{"compound": "SiH₂ adsorbed on silicon (100)-(2×1) terminated with one H per dimer atom", "system": "coverage 0.85 per nm², reacted: its Si on 2 Si, inserted into a surface bond, and in the surface 1 Si-Si bond opened", "method": "r²SCAN+rVV10", "remark": "not checked against measurements; other products may be lower", "ΔE_ads, reactive, from the gas phase (exothermic < 0) [eV]": -3.25}
{"compound": "amorphous InGaZnO₄ with an amorphous SiO₂ overlayer", "system": "Si atom (bonded to 3 O at 1.64 to 1.68 Å and 1 N at 1.69 Å; bonded to the added N; at the interface) at an O vacancy with added N (charge -1; 0.9 Å into the amorphous InGaZnO4 from the interface) in a stack", "method": "HSE06 ΔSCF", "remark": "atoms' shifts narrowly missed their lab check; one small model of the interface; the frozen core made Si's shifts 12% too large in test molecules", "change in the same atom's Si 2p binding energy on introducing the defect [eV]": -1.03}
{"compound": "one Au atom on free-standing monolayer h-BN with a single B vacancy, at 2% biaxial tension", "system": "where it lands, in a periodic sheet of 71 atoms", "method": "HSE06+rVV10 on r²SCAN+rVV10 geometries", "top filled electronic level, measured from the vacuum level on the side where the atom sits [eV]": -6.11, "lowest unoccupied eigenvalue aligned to the electrostatic vacuum potential on the atom's side [eV]": -3.64}
{"compound": "pristine amorphous HfO₂ surface", "system": "etch step *HfCl + *O + HCl(g) → *HfCl-Cl + *O-H (HCl splitting its H-Cl bond; once the site has reacted with 1 HCl), 1.19 nm² slab cell", "method": "r²SCAN+rVV10", "remark": "one patch of a glass that a learned potential made", "ZPE correction to the adsorption energy before reaction [eV]": 0.05}
{"compound": "amorphous In-Ga-Zn-O (In:Ga:Zn = 3:2:1)", "system": "O atom (bonded to 2 Ga and 1 Zn; to 1 In, 2 Ga and 1 Zn without the defect; 2.39 Å from the defect) at an O vacancy holding one H (charge +1; as H on metal; the missing O was bonded to 2 In and 2 Ga; nearest metals Ga at 2.1 Å, In at 2.2 Å, In at 2.2 Å, Ga at 2.4 Å and In at 3.5 Å)", "method": "LAK on r²SCAN geometries", "remark": "such values missed their lab check; a learned potential made the glass", "C_Q (e²qQ/h) of ¹⁷O [MHz]": 3.58}
{"compound": "elementary step *SiH₃CH₃ → *SiH₂CH₃ + *H over Sc/Si-terminated ScSi(010) (lattice parameters ordered c < a < b)", "method": "rev-vdW-DF2", "remark": "this method missed its lab check", "activation energy from the adsorbed reactant [eV]": 0.18, "ETS − E(gas-phase reactant) [eV]": -0.91}
{"compound": "zircon-type HfSiO₄", "system": "B_Si, charge 0, spin 1/2, about Cs symmetry, nucleus: O with 1 B at 1.63 Å and 2 Hf at 2.30 to 2.37 Å, with the most spin", "method": "DD-PBE0 on HSE06 geometries", "isotropic hyperfine parameter a for ¹⁷O [MHz]": -55.4, "axial component of the ¹⁷O hyperfine tensor, (A∥ − A_iso)/2 [MHz]": -130, "¹⁷O CQ [MHz]": -13.8, "Voronoi atomic spin population ρ [electrons]": 0.873}
{"compound": "cubic diamond (C)", "system": "Ga_C, lowest-energy configuration for each charge state", "method": "DD-r²SCAN", "isotropic elastic dipole in charge state -1 with the Fermi level at the VBM (positive for lattice expansion) [eV]": 31.8}